Computed values

- Cs<sub>2</sub>NbOBr<sub>5</sub> (No. 129): r²SCAN net spin moment 0.00 μ_B/atom
- Fe3Zn (Pm-3m): r²SCAN largest site-resolved magnetic moment 2.74 Bohr magnetons, μ<sub>0M</sub> 1.88 T, absolute value of the spin polarization at E<sub>F</sub> 75 %, energy gain of the FM state over the most stable alternative spin configuration 134.6 meV per magnetic atom